DFT results

r2SCAN-D4//ωB97X-D3(BJ) run on gas-phase adduct of GaF3 with CH3CH2OH preceding protonolysis to Ga(CH3CH2O)F2 and HF, singlet spin state (remark: not checked against measurements) finished: enthalpy at 298 K relative to the separated reactants = -132.0 kJ/mol
ωB97M-V//ωB97X-D3(BJ) run on complex between the products Pt(PH2)F5 and HF of the gas-phase PtF6 + PH3 protolysis, 2S+1 = 3 (remark: not checked against measurements; strong spin-orbit coupling is left out) finished: enthalpy at 298 K relative to the separated reactants = -284.6 kJ/mol
PW6B95-D3(BJ)//ωB97X-D3(BJ) run on the reactant complex of the gas-phase abstraction Mo(PhEt)2 + CH3 → Mo(cyclo[C(CHCH3)CHCHCHCHCH])(PhEt) + CH4, doublet; PhEt: ethylbenzene (remark: not checked against measurements) finished: enthalpy at 298 K relative to the separated reactants = -6.4 kJ/mol
ωB97M-V//ωB97X-D3(BJ) run on initial complex of MoBr4 with BCl3 on the gas-phase ligand-exchange pathway to MoBr3Cl + BBrCl2, 2S+1 = 3 (remark: not checked against measurements) finished: enthalpy at 298 K relative to the separated reactants = -11.3 kJ/mol
PW6B95-D3(BJ)//ωB97X-D3(BJ) run on product complex (PC) of the gas-phase protolysis reaction Al(N(CH3)2)3 + PH3 → Al(N(CH3)2)2(PH2) + HN(CH3)2, singlet spin state (remark: not checked against measurements) finished: enthalpy at 298 K relative to the separated reactants = -70.3 kJ/mol
PBE0-D3(BJ)//ωB97X-D3(BJ) run on the reactant complex of the gas-phase ligand exchange CrO2Cl2 + AlI3 → CrO2ClI + AlClI2, singlet (remark: not checked against measurements) finished: enthalpy at 298 K relative to the separated reactants = -66.9 kJ/mol
ωB97M-V//ωB97X-D3(BJ) run on initial complex of TiH3Br with BH3 on the gas-phase ligand-exchange pathway to TiH4 + BH2Br, singlet spin state (remark: not checked against measurements) finished: enthalpy at 298 K relative to the separated reactants = -234.3 kJ/mol
r2SCAN-D4//ωB97X-D3(BJ) run on reactant complex of the gas-phase ligand exchange W((CH3)3CN)2(N(CH3)2)2 + AlH3 → WH((CH3)3CN)2(N(CH3)2) + AlH2(N(CH3)2), singlet spin state (remark: not checked against measurements) finished: enthalpy at 298 K relative to the separated reactants = -147.8 kJ/mol
PW6B95-D3(BJ)//ωB97X-D3(BJ) run on the product complex of the gas-phase ligand exchange Rh(acac)(cod) + SiH2I2 → Rh(cod)I + SiH2IOC(CH3)(CHC(CH3)(O)), singlet; acac: acetylacetonate, cod: 1,5-cyclooctadiene (remark: not checked against measurements) finished: enthalpy at 298 K relative to the separated reactants = -106.1 kJ/mol
r2SCAN-D4//ωB97X-D3(BJ) run on intermediate of the gas-phase ligand exchange Cu(P(CH3)3)(acac) + Al(CH3)3 → Cu(P(CH3)3)(CH3) + Al(acac)(CH3)2, singlet, with both the old and the new bonds, off the path; acac: acetylacetonate (remark: not checked against measurements) finished: enthalpy at 298 K relative to the separated reactants = -118.9 kJ/mol
r2SCAN-D4//ωB97X-D3(BJ) run on gas-phase adduct of Sc(NH2)2Br with NH3 preceding protonolysis to Sc(NH2)3 and HBr, singlet spin state (remark: not checked against measurements) finished: enthalpy at 298 K relative to the separated reactants = -116.1 kJ/mol
r2SCAN-D4//ωB97X-D3(BJ) run on the reactant complex of the gas-phase oxidative addition Ru(Me-amd)2(CO) + CH4 → RuH(Me-amd)2(CH3)(CO), singlet; Me-amd: N,N'-dimethylacetamidinate (remark: not checked against measurements) finished: enthalpy at 298 K relative to the separated reactants = -21.2 kJ/mol
PBE0-D3(BJ)//ωB97X-D3(BJ) run on product complex of the gas-phase abstraction SiH(N(CH3)2)3 + F → SiH(N(CH2)(CH3))(N(CH3)2)2 + HF, S = 1/2 (remark: not checked against measurements) finished: enthalpy at 298 K relative to the separated reactants = -222.0 kJ/mol
PW6B95-D3(BJ)//ωB97X-D3(BJ) run on encounter complex in the gas-phase silyl-transfer reaction between CoCl2 and SiH2Cl2 yielding Co(SiHCl2)Cl and HCl, quartet state (remark: not checked against measurements) finished: enthalpy at 298 K relative to the separated reactants = -38.9 kJ/mol
ωB97M-V//ωB97X-D3(BJ) run on protonolysis intermediate (GeCl(NH2)3 + NH3 → Ge(NH2)4 + HCl, gas phase), total spin 0, its only reacting bonds being the reactant-side H-N and the product-side Ge-N (remark: not checked against measurements) finished: enthalpy at 298 K relative to the separated reactants = 16.2 kJ/mol
r2SCAN-D4//ωB97X-D3(BJ) run on the reactant complex of the gas-phase oxidative addition RhCl3 + Si2H6 → Rh(SiH3)2Cl3, singlet (remark: not checked against measurements; a ground state's spin is unsure) finished: enthalpy at 298 K relative to the separated reactants = -92.2 kJ/mol
ωB97M-V//ωB97X-D3(BJ) run on reactant complex of the gas-phase ligand exchange Co(Me-amd)2 + Zn(C2H5)2 → Co(Me-amd)(C2H5) + Zn(Me-amd)(C2H5), quartet; Me-amd: N,N'-dimethylacetamidinate (remark: not checked against measurements) finished: enthalpy at 298 K relative to the separated reactants = -58.1 kJ/mol
ωB97M-V//ωB97X-D3(BJ) run on reactant complex of the gas-phase protolysis TaH3Cp2 + CH3SH → TaH3(CH3S)Cp + CpH, singlet spin state (remark: not checked against measurements) finished: enthalpy at 298 K relative to the separated reactants = -16.1 kJ/mol
PW6B95-D3(BJ)//ωB97X-D3(BJ) run on reactant complex of the gas-phase ligand exchange Ga(CH3)3 + Si(CH3)3(N(CH3)2) → Ga(N(CH3)2)(CH3)2 + Si(CH3)4, singlet spin state (remark: not checked against measurements) finished: enthalpy at 298 K relative to the separated reactants = -69.5 kJ/mol
r2SCAN-D4//ωB97X-D3(BJ) run on reactant complex (RC) of Nb(N(CH3)2)5 + HCOOH → Nb(N(CH3)2)4(HCOO) + HN(CH3)2, a gas-phase protolysis, singlet spin state (remark: not checked against measurements) finished: enthalpy at 298 K relative to the separated reactants = -46.6 kJ/mol
PBE0-D3(BJ)//ωB97X-D3(BJ) run on reactant complex of the gas-phase insertion Ti(CH3)2Cp2 + SiCl2 → Ti(SiCl2CH3)(CH3)Cp2, singlet spin state (remark: not checked against measurements) finished: enthalpy at 298 K relative to the separated reactants = -50.8 kJ/mol
r2SCAN-D4//ωB97X-D3(BJ) run on reactant complex of the gas-phase reaction Ru(cyclo[CHCHCHCHN])(EtCp) + Si(OH)3(Si(OH)3) → Ru(cyclo[CHCHCHCHN])(Si(OH)3) + Si(OH)3(cyclo[C(CH2CH3)CHCHCHCH]), singlet; second reactant: a molecular model of an oxygen vacancy, which is an Si-Si bond; surface modeled: silica (remark: not checked against measurements) finished: enthalpy at 298 K relative to the separated reactants = -54.7 kJ/mol
PW6B95-D3(BJ)//ωB97X-D3(BJ) run on reactant complex of the gas-phase protolysis Nb((CH3)3CN)(N(CH3)2)3 + (CH3)2NNH2 → Nb(CH3N(CH3)NH)((CH3)3CN)(N(CH3)2)2 + HN(CH3)2, singlet spin state (remark: not checked against measurements) finished: enthalpy at 298 K relative to the separated reactants = -33.7 kJ/mol
PBE0-D3(BJ)//ωB97X-D3(BJ) run on the reactant complex of the gas-phase ligand exchange Rh(Me-amd)(CO)2 + SiH2Cl2 → RhCl(CO)2 + SiH2ClN(C(CH3)(NCH3))(CH3), singlet; Me-amd: N,N'-dimethylacetamidinate (remark: not checked against measurements) finished: enthalpy at 298 K relative to the separated reactants = -26.8 kJ/mol
PBE0-D3(BJ)//ωB97X-D3(BJ) run on the product complex of the gas-phase ligand exchange Hf(CH3O)4 + Zn(C2H5)2 → Hf(C2H5)(CH3O)3 + Zn(C2H5)(CH3O), singlet (remark: not checked against measurements) finished: enthalpy at 298 K relative to the separated reactants = -49.8 kJ/mol
PW6B95-D3(BJ)//ωB97X-D3(BJ) run on gas-phase adduct of RhCl(CO)2 with H2S preceding oxidative addition to form RhH(SH)Cl(CO)2, singlet spin state (remark: not checked against measurements) finished: enthalpy at 298 K relative to the separated reactants = -106.2 kJ/mol
r2SCAN-D4//ωB97X-D3(BJ) run on gas-phase adduct of RhCl(CO) with HBr preceding oxidative addition to form RhHBrCl(CO), 2S+1 = 3 (remark: not checked against measurements) finished: enthalpy at 298 K relative to the separated reactants = -54.6 kJ/mol
r2SCAN-D4//ωB97X-D3(BJ) run on initial complex of MoO(CH3)2Cl2 with Al(CH3)3 on the gas-phase ligand-exchange pathway to MoO(CH3)3Cl + Al(CH3)2Cl, singlet spin state (remark: not checked against measurements) finished: enthalpy at 298 K relative to the separated reactants = -31.1 kJ/mol
r2SCAN-D4//ωB97X-D3(BJ) run on gas-phase oxidative-addition intermediate (reactants IrCl3 + SiH2Cl2, product Ir(SiH2Cl)Cl4), triplet, with both the old and the new bonds, off the path (remark: not checked against measurements; strong spin-orbit coupling is left out) finished: enthalpy at 298 K relative to the separated reactants = -46.2 kJ/mol
PBE0-D3(BJ)//ωB97X-D3(BJ) run on the product complex of the gas-phase ligand exchange V(N(CH3)2)4 + AlH3 → VH(N(CH3)2)3 + AlH2(N(CH3)2), doublet (remark: not checked against measurements) finished: enthalpy at 298 K relative to the separated reactants = -134.6 kJ/mol
PBE0-D3(BJ)//ωB97X-D3(BJ) run on gas-phase adduct of IrCl(CO)2 with HI preceding oxidative addition to form IrHClI(CO)2, singlet spin state (remark: not checked against measurements) finished: enthalpy at 298 K relative to the separated reactants = -72.3 kJ/mol
PBE0-D3(BJ)//ωB97X-D3(BJ) run on intermediate of the gas-phase reaction Hf(CH3O)(MeCp)2(CH3) + SiH(NH2)3 → HfH(MeCp)2(CH3) + Si(NH2)3(OCH3), singlet, with both the old and the new bonds; second reactant: a molecular model of a hydride on nitride; surface modeled: silicon nitride (remark: not checked against measurements) finished: enthalpy at 298 K relative to the separated reactants = 6.3 kJ/mol